{"formula": "Sr2GeO4", "sg": "Pna21", "case": "Al on Ge's site, site 4a at 0.24 0.72 0.49, in the growth that favours it most", "xc": "r²SCAN with HSE06 band edges", "formation energy with Fermi level in mid gap [eV]": -0.11}